Calculated properties

compound; case; functional; remark; result
Y-doped wurtzite Al₀.₇₅Sc₀.₂₅N with Y on 16.7% of cation sites; (0001)-oriented film at -2% biaxial strain, single Al₂₈Sc₁₂Y₈N₄₈ special quasirandom structure, monodomain; LDA; not checked against measurements; "elastic constant C11 268 GPa; elastic constant C12 157 GPa; elastic constant C13 138 GPa; elastic constant C33 212 GPa; elastic constant C44 73 GPa"
polar orthorhombic (Pca21) ZrO2 with Ge on 9.38% of the cation sites; stress-free, one quasi-random Zr29Ge3O64 cell, single domain, axis 1 the long one and 3 along the polarization as counted from fluorite; LDA; not checked against measurements; "elastic constant C11 330 GPa; elastic constant C22 383 GPa; elastic constant C33 392 GPa; elastic constant C23 142 GPa; elastic constant C13 123 GPa; elastic constant C12 141 GPa"
wurtzite Al0.67Sc0.33N with Ga on 8.33% of the cation sites; (0001) film at -2% biaxial strain, one quasi-random Al28Sc16Ga4N48 cell, single domain; r2SCAN; not checked against measurements; "elastic constant C11 326 GPa; elastic constant C12 161 GPa; elastic constant C13 134 GPa; elastic constant C33 269 GPa; elastic constant C44 84 GPa"
polar orthorhombic (Pca21) ZrO2 with uncompensated vacancies on 3.12% of the O sites; (111) film at +2% biaxial strain, Zr32O62 cell, single domain, axis 1 the long one and 3 along the polarization as counted from fluorite; LDA; not checked against measurements; "elastic constant C11 345 GPa; elastic constant C22 361 GPa; elastic constant C33 333 GPa; elastic constant C23 115 GPa; elastic constant C13 105 GPa; elastic constant C12 136 GPa"